Ta2FeCo5Be2 in P4/mbm; r2SCAN; net magnetic moment μ: 0.6 μB per atom
Zr2Ni2Cu5 in C2/m; PBEsol; net magnetic moment μ: 0.0 μB per atom
Ca3Ge2 in R-3; r2SCAN; net magnetic moment μ: 0.0 μB per atom
Ba16CuHf3O24 in P-1; r2SCAN0 (remark: the magnetic order is undecided); net magnetic moment μ: 0.0 μB per atom
NaMnFeO4 in Pmmn; r2SCAN (remark: the magnetic order is undecided); net magnetic moment μ: 0.0 μB per atom
CsAgZnGeP4 in I-4; r2SCAN+rVV10; net magnetic moment μ: 0.0 μB per atom
Sc3SbS6 in C2/m; r2SCAN+rVV10; net magnetic moment μ: 0.0 μB per atom
Lu2S3 in Fddd; r2SCAN+rVV10; net magnetic moment μ: 0.0 μB per atom
Sc2Re3Si in P63/mmc; r2SCAN; net magnetic moment μ: 0.0 μB per atom
Mg3Se2S in Immm; r2SCAN+rVV10; net magnetic moment μ: 0.0 μB per atom
VSe2 in Pnnm; r2SCAN+rVV10; net magnetic moment μ: 0.0 μB per atom
Na2Ti2Ge2O in I4/mmm; r2SCAN; net magnetic moment μ: 0.0 μB per atom
Nb5Ge3B in Pnma; r2SCAN; net magnetic moment μ: 0.0 μB per atom
MoAsTe2 in P-3m1; optB86b-vdW; net magnetic moment μ: 0.0 μB per atom
Ti2AgC in Pmmn; r2SCAN; net magnetic moment μ: 0.0 μB per atom
Hf6Cd4Tl2N3 in P3m1; r2SCAN; net magnetic moment μ: 0.0 μB per atom